First-principles data

| compound | symmetry | system | method | density of states within about 0.4 eV of the Fermi level [states/eV per atom] |
|---|---|---|---|---|
| ordered Ta0.25Nb0.75C | Pmm2, No. 25 | - | PBE | 0.232 |
| PtHg4 intermetallic | Im-3m, No. 229 | magnesium-on-mercury substitution, 25% Mg-doped | rSCAN | 0.190 |